According to r²SCAN, Sc2ZnGeO6 (space group R3) has a CBM effective mass of 0.51 m_0. At the MGGAC level, Cs3SbF6 (space group R3) (remark: doubtful) shows a CBM effective mass of 1.42 m_0.